DFT results

We ran SevenNet-l3i5 (machine-learned potential) on V6MoRh (Cmmm) and found that its bulk modulus is 194 GPa.
When PbB2HfO6 (R-3) is calculated with PBEsol, the bulk modulus is 114 GPa.
When Ag3AlIn2Zr6 (Cmmm) is calculated with PBEsol, the bulk modulus is 112 GPa.
We ran PBEsol on AlCu2GaO4 (P-3m1) ((1+1) SL) and found that its bulk modulus is 174 GPa.
When ordered Sc0.8In0.2N (Immm) is calculated with SevenNet-0 (machine-learned potential), the bulk modulus is 189 GPa.
We ran PET-OMAD-S (machine-learned potential) on CdHg2S2Se (Cmc2_1) and found that its bulk modulus is 56 GPa.
We ran HSE06 on AuBaGaLa (F-43m) and found that its bulk modulus is 43 GPa.
We ran SG4 on CsLi2RbS2 (P4mm) and found that its bulk modulus is 22 GPa.
When ordered InAs0.2Sb0.8 (I-4m2) is calculated with PBEsol, the bulk modulus is 45 GPa.
We ran PBEsol on GeMg2P4Si (I-4) and found that its bulk modulus is 72 GPa.
When AgF6Te (Fm-3m) is calculated with PBEsol, the bulk modulus is 46 GPa.
We ran PBEsol on AsPRb2Zn2 (P-6m2) and found that its bulk modulus is 37 GPa.
When Ga3PdSr2 (P-6m2) is calculated with PBEsol, the bulk modulus is 50 GPa.
We ran BEEF-vdW on Al3Co2Ni (C2/m) and found that its bulk modulus is 154 GPa.
When GeS5SeSn2 (P3m1) is calculated with rVV10, the bulk modulus is 37 GPa.
We ran PBEsol on Hg2SSe4TeZn4 (Cm) and found that its bulk modulus is 56 GPa.
When chalcopyrite CuGaS2 (I-42d) is calculated with PET-OMAD-S (machine-learned potential), the bulk modulus is 83 GPa. Experimentally, CuGaS2 (I-42d) has a bulk modulus of 96 GPa (gallite, isothermal, static compression).
When Ag2SrY (P4/mmm) is calculated with PET-OMAD-S (machine-learned potential), the bulk modulus is 45 GPa.
We ran HSE06 on C4SiTi2V (P3m1) and found that its bulk modulus is 201 GPa.
When Zr4RhGa (I422) is calculated with PBEsol, the bulk modulus is 130 GPa.
When Mg2Cu3As (R-3m) is calculated with PBEsol, the bulk modulus is 97 GPa.
We ran PBEsol on As2CaIrRu (I-4m2) and found that its bulk modulus is 72 GPa.
We ran MACE-MPA-0 (machine-learned potential) on Co3IrPt8 (C2/m) and found that its bulk modulus is 259 GPa.
When Al2MoNi (Fm-3m) is calculated with LDA, the bulk modulus is 183 GPa.